Calculated properties

## cycloocta-1,5-diene adlayer on Rh(100), 1.16 nm² cell, cod: 1,5-cyclooctadiene
rev-vdW-DF2 results
remark: lies above a mixture of thinner and denser layers in rev-vdW-DF2
work function (2.6 per nm²): 3.99 eV
mean Bader charge per adsorbate (2.6 per nm²): -0.19 e

## pristine Ru(0001), ordered monolayer of the phosphonic acid C6H2F5O3P (R-PO(OH)2 → RPO3H* + ½ H2, R = pentafluorophenyl), areal density 3.97 nm⁻², 2-molecule supercell
rev-vdW-DF2 results
mean number of bonds to the surface: 3 per molecule
mean bond length from the molecule's O to the surface's Ru: 2.24 Å

## alpha-quartz SiO2 (P3221), Ge on Si's site next to Mg on Si's site, in its lowest form at each charge
DD-r²SCAN results
remark: depends on the cell's size; not checked against measurements
relaxation volume (charge 0): 23.7 Å³
slope of the formation energy with tensile biaxial strain in the (001) plane (charge 0): -152 meV/%
slope of the formation energy with tensile strain under uniaxial stress along [100] (charge 0, minimum over orientations): -121 meV/%
slope of the formation energy with tensile strain under uniaxial stress along [100] (charge 0, maximum over orientations): 10 meV/%

## gas-phase reaction Pb(NMe2)3 → Pb(NMe2)2 + NMe2
a collision-limit estimate on CCSD(T)//PBE0-D3(BJ) results
remark: not checked against measurements; the program warned about an electronic state; at the collision or kT/h limit
log10 of an upper bound on the high-pressure rate constant in s⁻¹ (300 °C): 13.1

## reaction Cu(acac)2(g) + 3 Al(C2H5)3(g) → CuAl(s) + 2 Al(C2H5)2(acac)(g) + 5 C2H4(g) + 5/2 H2(g), acac: acetylacetonate
ωB97M-V with measured sublimation enthalpies and rev-vdW-DF2's formation energy of the solid results
remark: this method missed its lab check
reaction enthalpy at 298 K: -1.49 eV

## the reaction AlH(CH3)2* → AlH(CH3)* + CH3* on Al/Ni-terminated NiAl(110) precovered with 22.4 Ni per nm², 0.94 nm² cell
harmonic transition-state theory on rev-vdW-DF2 results
remark: this method missed its lab check on clean surfaces' barriers; the surface itself rearranges; the program warned about an electronic state; the layer rearranges into a higher form than its reference, and a lower one may exist; an adsorbed state may be short-lived; it may split as it lands
log10 of the forward rate constant in s⁻¹ (200 °C): 10.1
log10 of the forward rate constant in s⁻¹ (300 °C): 10.7
log10 of the forward rate constant in s⁻¹ (400 °C): 11.0

## CuInP2S6-type monolayer of CuBiP2Se6 in its polar form, the polar form is taken with its dipole pointing up, doped by two symmetric gates, carriers at 300 K, atoms held fixed
DFT-PBEsol results
remark: not checked against measurements; rough if the carriers fill a light pocket
Fermi level minus the valence band maximum with 10×10¹³ holes per cm²: -30 meV
Fermi level minus the valence band maximum with 3×10¹³ holes per cm²: 19 meV
Fermi level minus the valence band maximum with 1×10¹³ holes per cm²: 52 meV
Fermi level minus the conduction band minimum with 1×10¹³ electrons per cm²: 146 meV
Fermi level minus the conduction band minimum with 3×10¹³ electrons per cm²: 317 meV

## HfZrO4 (Pc), N on O's site next to Si on Hf's site, polar orthorhombic phase, Hf and Zr in alternate (001) planes, charge 0, spin 1/2, on the O site with 2 Hf and 1 Zr at a mean 2.11 Å, about C1 symmetry, nucleus: Zr with 6 O at 2.11 to 2.31 Å and 1 N at 2.32 Å, 2.32 Å from the atom with the most spin
r²SCAN on HSE06 geometries results
remark: this charge is never the stable one
quadrupole coupling eQVzz/h of ⁹¹Zr: -31.2 MHz
net spin on the atom (in its Voronoi cell): -0.009 electrons

## layered hexagonal (held flat) AlN with Ca on 16.7% of the cation sites and Ti on 16.7% of the cation sites, clamped to the wurtzite phase's (0001) plane at +1% biaxial strain, one quasi-random Al32Ca8Ti8N48 cell
r²SCAN+rVV10 results
remark: not checked against measurements
energy relative to the wurtzite film: 270.9 meV per formula unit

## IrSi (Pnma), free-standing 0.86 nm diameter [001] nanowire, 26 atoms per repeat, as Ir13Si13, 300 K, current along the wire
RPBE on rescaled r²SCAN geometries results
remark: not checked against measurements
ballistic conductance: 2.01 G₀
ballistic conductance per cross-sectional area: 0.260 ×10¹⁵ S/m²
ratio to the bulk's ballistic conductance per area: 0.800
ratio to the bulk's conductivity (at the same constant relaxation time): 0.572

## amorphous In-Zn mixed oxide with a molar In-to-Zn ratio of 2:1, O atom (bonded to 3 In; 2.50 Å from the defect) at interstitial H (charge +1; as a hydroxyl; nearest metals In at 2.6 Å, In at 2.6 Å, In at 2.6 Å, In at 2.7 Å and Zn at 2.8 Å)
LAK on r²SCAN geometries results
remark: such values missed their lab check; a learned potential made the glass; includes a lasting rearrangement of the glass
quadrupole coupling C_Q of ¹⁷O: 4.68 MHz

## low-density amorphous InGaZnO$_4$ (4.75 g/cm³), O atom (of a hydroxyl; neighbours In at 2.24 Å (which has 6 O), In at 2.25 Å (6 O), In at 2.25 Å (5 O); H at 0.977 Å; 0.98 Å from the defect) at interstitial H (charge +1; as a hydroxyl; nearest metals In at 2.8 Å, In at 2.8 Å, Ga at 2.8 Å, In at 2.9 Å and Ga at 2.9 Å)
r²SCAN with a full core hole results
remark: such values missed their lab check; a learned potential made the glass
shift of the onset of the O K-edge absorption (relative to the same atom without the defect): 2.42 eV
shift of the centroid of the O K-edge absorption (relative to the same atom without the defect): 1.01 eV

## cubic Y$_2$O$_3$ (No. 206), Ca$_{Y}$-H$_{i}$ complex, minimum-energy configuration at every charge state
DFT-HSE06 results
remark: not checked against measurements
lowest principal value of the elastic dipole (positive if it expands the crystal) (charge 0): 2.1 eV
middle principal value of the elastic dipole (positive if it expands the crystal) (charge 0): 3.8 eV
highest principal value of the elastic dipole (positive if it expands the crystal) (charge 0): 6.4 eV

## bare Mo(110) surface, band of the antisymmetric deformation of CH3 bonded to three Mo (the higher in wavenumber of 2 such; one mode per cell) at the reacting site after the step OMe* → O* + CH3* (earlier: OMe is adsorbed alone), cell area 1.1 nm²
rev-vdW-DF2 results
remark: not checked against measurements; the product may have lower forms
infrared intensity (per cell, field normal to the surface): 0.0 km/mol

## wurtzite GaN (No. 186), Os$_{Ga}$, minimum-energy configuration at every charge state
HSEsol results
remark: not checked against measurements
transition level above valence band (+1/0): 2.88 eV
pressure coefficient of the transition level's height above the valence band (+1/0): 0 meV/GPa
pressure coefficient of the transition level's depth below the conduction band (+1/0): 36 meV/GPa

## the aqueous oxidation of the Si-Si bond of Si(OH)3-Si(GeH3)3 (a cluster model of SiGe) by HO2⁻, 3 further explicit waters, etchant at 1 mol/L, multistep oxidation
ωB97M-V/SMD//B3LYP-D4 results
remark: this method missed its lab check; the change with temperature is unreliable
Gibbs energy barrier at 80 °C (largest rise from the reactants or any minimum reached first): 42.2 kJ/mol
log10 of the Eyring rate per bond in s⁻¹ (80 °C, 1 mol/L of etchant): 6.6

## reaction TaBr$_5$(g) + 9/2 SiH$_2$Cl$_2$(g) → TaSi$_2$(cr) + 5/2 SiBr$_2$(g) + 9 HCl(g)
CCSD(T) with measured sublimation enthalpies and rev-vdW-DF2's formation energy of the solid results
reaction enthalpy at 298 K: 8.55 eV

## the transition state in the aqueous cleavage of the Sc-N bond of ScCl2(H2O)-NHSc(OH)2(H2O) (a cluster model of ScN) by water, 3 further explicit waters, in pure water, hydrolysis; at this point: Sc-N breaks and H transfer
ωB97M-V/SMD//B3LYP-D4 results
Sc-N Wiberg bond order (bond to the leaving group): 0.18
intrinsic atomic orbital charge on the central Sc: 1.17 e
intrinsic atomic orbital charge on the leaving N: -0.95 e

## bare monoclinic HfO2(001), surface Hf atom (bonded to 6 O; 0.9 Å below the adsorbate-free surface's top heavy atom) beside intact adsorbed BCl3, coverage 0.95 per nm²
r²SCAN ΔSCF on r²SCAN+rVV10 geometries results
remark: its lab check passed, but had no case like this; the surface is metastable, as it has a lower form; its calibration, in a metal, may not carry over; at best metastable, as a reacted form is lower; a bond of the surface opens; less sure for a transition metal in a compound
core-level Hf 4f7/2 binding energy (from the vacuum level of the adsorbate-free surface, calibrated to one measured line): 22.09 eV

## zinc-blende GaAs (No. 216), Sn$_{As}$, charge 0, spin 1/2, about C1 symmetry, nucleus: As with 4 Ga at 2.43 to 2.46 Å, 4.09 Å from the atom with the most spin
DFT-HSE06 results
remark: probably depends on the cell's size; sensitive to the k-mesh; the isotropic part lacks core polarization; in a test radical the isotropic part was over 25% off the all-electron value
isotropic ⁷⁵As hyperfine coupling a: 4.10 MHz
axial ⁷⁵As hyperfine coupling b (A∥ = a + 2b): 11.7 MHz

## [Fe(C$_4$H$_5$O$_6$)(H$_2$O)$_4$]⁺(aq), octahedral, quintet, ligand bound by 1 alcohol OH and 1 carboxyl O, protonated at alcohol O, carboxyl O and coordinated alcohol O; ligand, in any protonation state: L-tartrate
ωB97M-V/SMD//B3LYP-D4 with no outer waters results
intrinsic atomic orbital charge on Fe: 1.43 e
intrinsic atomic orbital charge on the L-tartrate ligand: -0.72 e
mean intrinsic atomic orbital charge per water ligand: 0.07 e
intrinsic atomic orbital charge on the most positive H: 0.436 e
spin population on Fe: 3.79

## theta-Al$_2$O$_3$ (No. 12), Si$_{Al}$-Si$_{Al}$ complex, charge -1, spin 1/2, on the Al site with 4 O at a mean 1.77 Å and the Al site with 6 O at a mean 1.93 Å, about Cs symmetry, nucleus: O with 1 Si at 1.70 Å and 2 Al at 1.82 to 1.88 Å, 1.7 Å from the atom with the most spin, mean of 2 alike
DFT-HSE06 results
remark: this charge is never the stable one
net p spin on the atom (in its PAW sphere): 0.050 electrons

## gas-phase ligand exchange Ru(CH2CHCH2)2(cod) + AlCl3 → Ru(CH2CHCH2)(cod)Cl + Al(CH2CHCH2)Cl2, cod: 1,5-cyclooctadiene
r²SCAN-D4//ωB97X-D3(BJ) results
remark: not checked against measurements
reaction enthalpy at 298 K: 117.7 kJ/mol

## Na adatom on free-standing 1H-MoSe$_2$ monolayer with a MoSe_6 vacancy, one Mo removed with all six nearest Se
rev-vdW-DF2 on r²SCAN+rVV10 geometries results
remark: not checked against measurements; the empty opening is metastable; leaving the opening costs more
barrier to pass through the sheet from where it lands: 0.38 eV
barrier to pass through the sheet from its deepest site: 0.35 eV

## amorphous phase of In-Ga-Zn-O with 1:3:6 cation stoichiometry, O atom (neighbours Zn at 1.85 Å (which has 3 O), Ga at 1.96 Å (5 O), Zn at 1.98 Å (4 O), Zn at 2.10 Å (4 O); 3.27 Å from the defect) at an O vacancy (charge 0; the missing O was bonded to 4 Zn; nearest metals Zn at 1.6 Å, Zn at 1.8 Å, Zn at 1.9 Å, Zn at 2.6 Å and Ga at 3.5 Å)
DFT-r2SCAN results
remark: such values missed their lab check; a learned potential made the glass; the sign means little, as η is near 1
quadrupole coupling C_Q of ¹⁷O: 1.47 MHz
field-gradient asymmetry η: 0.81

## Pt$_2$Si (No. 139), free-standing [110] nanowire (d = 0.46 nm), modeled as a periodic Pt$_4$Si$_2$ cell of 6 atoms
PBEsol on rescaled r²SCAN geometries results
remark: partly reconstructed from the ideal cut
density of states at the Fermi level: 0.375 states/(eV atom)

## amorphous In-Ga mixed oxide with a molar In-to-Ga ratio of 1:2, O atom (bonded to 3 Ga; 3.00 Å from the defect) at an O vacancy holding two H (charge 0; as two H on metals; the missing O was bonded to 3 Ga; nearest metals Ga at 1.9 Å, Ga at 2.3 Å, Ga at 2.7 Å, Ga at 3.0 Å and Ga at 3.3 Å)
HSE06 on r²SCAN geometries results
remark: such values missed their lab check; a learned potential made the glass; includes a lasting rearrangement of the glass
quadrupole coupling C_Q of ¹⁷O: 6.07 MHz

## amorphous In-Zn oxide (In:Zn = 5:1), O atom (bonded to 3 In; to 4 In without the defect; 3.71 Å from the defect) at an O vacancy (charge +2; the missing O was bonded to 4 In; nearest metals In at 2.2 Å, In at 2.2 Å, In at 2.4 Å, In at 2.4 Å and In at 3.0 Å)
HSE06 on r²SCAN geometries results
remark: such values missed their lab check; a learned potential made the glass; the sign means little, as η is near 1
quadrupole coupling C_Q of ¹⁷O: 2.72 MHz

## polar orthorhombic (Pca21) ZrO$_2$ with Sn on 6.25% of the cation sites, (001) film, biaxial strain ε = -2%, one Zr$_{30}$Sn$_2$O$_{64}$ quasirandom cell, lowest-lying unconstrained +P to −P path found, 32 f.u.
DFT (LDA) results
remark: not checked against measurements; the path passes a structure below both polar states
switching barrier: 28.4 meV per formula unit

## HfO$_2$ (polar orthorhombic Pca2₁) doped with Gd on 6.25% of the cation sublattice and charge-balanced by vacancies on 1.56% of O sites, Hf$_{30}$Gd$_2$O$_{63}$ SQS supercell, one configuration, matched to the polar phase's (001) plane at -3% biaxial strain, own lowest-energy orientation
DFT (LDA) results
remark: not checked against measurements
shortest edge of the pseudocubic cell: 4.846 Å
middle edge of the pseudocubic cell: 5.043 Å
longest edge of the pseudocubic cell: 5.261 Å

## HfB2 (P6/mmm), AlB2-type structure, in shear on (0001) along [2-1-10], other stresses relaxed
DFT-PBEsol results
true shear stress (at 21% shear strain): 42.8 GPa
true shear stress (at 24.5% shear strain): 44.6 GPa
true shear stress (at 28% shear strain): 45.1 GPa
true shear stress (at 31.5% shear strain): 44.1 GPa

## otherwise H-covered Si0.5Ge0.5(001)-2×1, band of the rock of GeH3 bonded to Si (mixed with the motion of the slab's own bonds; 4 modes per cell) at the reacting site after the step Ge2H6(g) → GeH3* + GeH3* (at the two atoms of one dimer (bare Si and bare Si)), 2.5 nm² cell
DFT-PBEsol results
remark: not checked against measurements; the product may have lower forms; rough, from few k-points
infrared intensity (per cell, summed over both in-plane directions): 36 km/mol